CaNiAuSi2 in I-4m2 | DFT (r2SCAN) | Ca 3d PDOS at EF (states/eV/Ca atom): 0.37 | Ni 3d PDOS at EF (states/eV/Ni atom): 0.80 | Au 5d PDOS at EF (states/eV/Au atom): 0.15 | Si 3p PDOS at EF (states/eV/Si atom): 0.41
Zr2S3 in R-3 | DFT (r2SCAN) | spectral reflectance R(λ) at 450 nm: 23 % | spectral reflectance R(λ) at 550 nm: 15 % | spectral reflectance R(λ) at 633 nm: 35 % | spectral reflectance R(λ) at 650 nm: 39 %
Li2CrTc3O8 in R3m, no. 160 | r2SCAN+U | mh* (ab plane): 0.91 m_0 | hole mass parallel to the c-axis: 2.0 m_0
K3Ga2(PO4)3 in Pna21 | DFT (r2SCAN) | P 3p orbital occupancy per atom: 1.1 | mean energy of the filled phosphorus 3p states measured from the valence band edge: -4.97 eV | O 2p orbital occupancy per atom: 5.0 | mean energy of the filled oxygen 2p states measured from the valence band edge: -2.81 eV